Task: estimate the DFT-r2SCAN result for AgInTeS4 (space group Imma).
Answer: E_form -0.3 eV atom⁻¹

Q: What does r2SCAN+U+rVV10 give for K5V3Br12 (space group P-62m)?
A: The E_form is -1.6 eV atom⁻¹.

Task: estimate the DFT-r2SCAN result for MgO4Rb6 (space group P6_3mc, No. 186).
Answer: E_form -1.4 eV atom⁻¹

Q: What does DFT-r2SCAN give for InPt9Y2 (space group P4/mmm, No. 123)?
A: The E_form is -0.8 eV atom⁻¹.

Q: What does r2SCAN+U give for MnNa2O4Y (space group C2/c, No. 15)?
A: The E_form is -2.5 eV atom⁻¹.

Q: What does DFT-r2SCAN give for BaAuZn2Al (space group I4mm)?
A: The E_form is -0.4 eV atom⁻¹.

Task: estimate the DFT-r2SCAN result for Ag2F8RuTl (space group P2/m, No. 10).
Answer: E_form -1.7 eV atom⁻¹

Q: What does DFT-r2SCAN give for Au4Mg2Pd3 (space group C2/m, No. 12)?
A: The E_form is -0.4 eV atom⁻¹.

Q: What does DFT-r2SCAN give for Ba3Pd4Zn4 (space group I-43m)?
A: The E_form is -0.5 eV atom⁻¹.

Q: What does DFT-r2SCAN give for In6Ni6Sr (space group Immm, No. 71)?
A: The E_form is -0.2 eV atom⁻¹.

Task: estimate the DFT-r2SCAN result for F7Hg2K2 (space group Cmmm, No. 65).
Answer: E_form -2.0 eV atom⁻¹

Q: What does DFT-r2SCAN give for MgAs2Se4 (space group C2/m)?
A: The E_form is -0.4 eV atom⁻¹.

Task: estimate the DFT-r2SCAN result for Ir9Ti2Zn (space group P4/mmm, No. 123).
Answer: E_form -0.5 eV atom⁻¹

Task: estimate the DFT-r2SCAN result for Mg3Ru (space group Pmmn, No. 59).
Answer: E_form 0.0 eV atom⁻¹

Task: estimate the r2SCAN+rVV10 result for ordered Rb0.5Na0.5SnAs (space group P3m1, No. 156).
Answer: E_form -0.4 eV atom⁻¹

Q: What does DFT-r2SCAN give for Ca2Pt4Al3 (space group Cmce)?
A: The E_form is -1.1 eV atom⁻¹.

Task: estimate the DFT-r2SCAN result for LiS3SmSr (space group C2/m, No. 12).
Answer: E_form -2.2 eV atom⁻¹

Task: estimate the DFT-r2SCAN result for Al3IrSiSnY3 (space group P-6, No. 174).
Answer: E_form -0.9 eV atom⁻¹

Task: estimate the DFT-r2SCAN result for Nb2NiP (space group P2_1/m, No. 11).
Answer: E_form -0.8 eV atom⁻¹

Q: What does DFT-r2SCAN give for Al5Co4Cu (space group P4/mmm, No. 123)?
A: The E_form is -0.5 eV atom⁻¹.

Task: estimate the DFT-r2SCAN result for FeGeRh (space group P4/nmm, No. 129).
Answer: E_form -0.3 eV atom⁻¹

Q: What does DFT-r2SCAN give for As6Ba2Cu7O24 (space group P-1, No. 2)?
A: The E_form is -1.4 eV atom⁻¹.

Task: estimate the DFT-r2SCAN result for Cr4MoPt (space group F-43m, No. 216).
Answer: E_form 0.2 eV atom⁻¹

Q: What does DFT-r2SCAN give for Ca2O6PaTm (space group R3, No. 146)?
A: The E_form is -3.7 eV atom⁻¹.

Task: estimate the DFT-r2SCAN result for KLiPu2S4 (space group Cmcm).
Answer: E_form -2.0 eV atom⁻¹

Task: estimate the DFT-r2SCAN result for AgV3 (space group Cmmm, No. 65).
Answer: E_form 0.1 eV atom⁻¹

Task: estimate the r2SCAN+rVV10 result for Cl6H2Zr (space group C2/c, No. 15).
Answer: E_form -1.5 eV atom⁻¹

Q: What does DFT-r2SCAN give for Al2Pd7Sn (space group I4/mmm, No. 139)?
A: The E_form is -0.6 eV atom⁻¹.

Q: What does r2SCAN+rVV10 give for MnRbS3U (space group Cmcm, No. 63)?
A: The E_form is -1.6 eV atom⁻¹.

Q: What does DFT-r2SCAN give for PtRhZr6 (space group I4/mmm, No. 139)?
A: The E_form is -0.5 eV atom⁻¹.

Q: What does r2SCAN+rVV10 give for BrF2KSn (space group P2_1/m, No. 11)?
A: The E_form is -2.3 eV atom⁻¹.

Q: What does DFT-r2SCAN give for BaO7Ti2Zn2 (space group Imm2, No. 44)?
A: The E_form is -2.8 eV atom⁻¹.